Computed values

NpTl₂I₂Cl₄ (I4/mmm, #139) by r2SCAN+U -> formation energy per atom -1.5 eV per atom
titanium trisulphide (Cmcm, #63) by r2SCAN+rVV10 -> me*[001] 0.42 m₀, electron effective mass along a 1.6 m₀, effective electron mass in the b direction 2.6 m₀